Calculated properties

| formula | case | method | Hirshfeld spin population on the nitrosyl ligand | Hirshfeld spin population summed over the atoms of the phosphine ligand |
|---|---|---|---|---|
| gaseous Co(CO)(NO)(PH3)⁻ | doublet, anion of: carbonyl(nitrosyl)(phosphine)cobalt | ωB97X-D3(BJ) | 1.33 | 0.11 |